Within r2SCAN, La3ZnSi2 (space group Pnma) is found to have a resistivity–mean free path product along the worst axis of 116 ×10⁻¹⁶ Ω m² and a current spin polarisation P of 68 %.

Within r2SCAN, Cu11Mg4O15 (space group Pm) is found to have a C44 of 60.4 GPa, a C55 of 36.9 GPa, a C66 of 95.3 GPa, a C15 of 7.7 GPa, a C25 of 4.5 GPa and a C35 of 4.4 GPa.

Within r2SCAN+U, SrMg30NiO32 (space group P4/mmm) is found to have an electron occupation of the 3d subshell per nickel atom of 8.2, a barycentre of the filled part of the Ni 3d band referenced to the valence band edge Ev of -2.69 eV, an electron occupation of the 2p subshell per oxygen atom of 5.5 and a barycentre of the filled part of the O 2p band referenced to the valence band edge Ev of -2.73 eV.

MgPt5Al2 (space group I4/mmm) was studied in r2SCAN, where its incompressibility equals 197 GPa.

Ni3Si (space group P63/mmc) was studied in r2SCAN, where its ⟨q_Bader⟩(Ni) equals -0.15 e and its ⟨q_Bader⟩(Si) equals 0.44 e.

Within r2SCAN+rVV10, PbS (space group P63/mmc) is found to have an average Bader volume per Pb atom of 24.3 Å³ and an average Bader volume per S atom of 28.7 Å³.

CaCuSn3 (space group Cmmm) was studied in r2SCAN, where its N(EF) including spin-orbit coupling equals 0.30 per eV per atom.

Th2CoNiSi4 (space group Amm2) was studied in r2SCAN, where its resistivity–mean free path product along the worst axis equals 26.4 ×10⁻¹⁶ Ω m².

Within r2SCAN+U+rVV10 shifted to the HSE06 gap, NaAgCoBr4 (space group I-4) is found to have a n∞ of 1.81, an ε_inf of 3.27, a n at 589 nm of 1.85, an optical birefringence (λ → ∞) of 0.085, an optical anisotropy Δn (589 nm) of 0.093 and an Abbe's number of 26.

Within r2SCAN, Rb2(O2)F2 (space group P21/c) is found to have an electron occupation of the 4p subshell per rubidium atom of 6.0, a barycentre of the filled part of the Rb 4p band referenced to the valence band edge Ev of -7.59 eV, an electron occupation of the 2p subshell per oxygen atom of 3.7, a barycentre of the filled part of the O 2p band referenced to the valence band edge Ev of -5.80 eV, an electron occupation of the 2p subshell per fluorine atom of 5.9 and a barycentre of the filled part of the F 2p band referenced to the valence band edge Ev of -0.31 eV.

Within r2SCAN+rVV10, C10H10Br2Cl4N2O2U (space group C2/m) is found to have a theoretical minimum vertical band gap in the presence of SOC of 2.50 eV.

Within r2SCAN, K2Ag2PuS4 (space group C2/m) is found to have a barycentre of the filled part of the Pu 5f band referenced to the valence band edge Ev of -1.30 eV, an electron occupation of the 3p subshell per sulfur atom of 4.8 and a barycentre of the filled part of the S 3p band referenced to the valence band edge Ev of -2.29 eV.

Within r2SCAN, AgAuAl (space group I4mm) is found to have a N(EF) including spin-orbit coupling of 0.24 per eV per atom.

Within r2SCAN+rVV10, Sr12RhBi6 (space group R-3) is found to have an E_f of -0.84 eV per atom.

Within r2SCAN, Pd4Cu7Au (space group P-3m1) is found to have a ⟨q_Bader⟩(Pd) of -0.27 e, a ⟨q_Bader⟩(Cu) of 0.21 e and a ⟨q_Bader⟩(Au) of -0.41 e.

Within r2SCAN, ScRhAl5 (space group P4/mmm) is found to have a nearest-neighbour bond length d(Rh–Al) of 2.50 Å, an Al–Al nearest-neighbor distance of 2.72 Å and a nearest-neighbour bond length d(Sc–Al) of 2.89 Å.